Calculated properties

Crystal, Symmetry, System, Theory, Computed smallest direct gap [eV]
AlBN2, P3m1, -2.4% (0001) biaxial strain, GW (G0W0@PBEsol), 6.728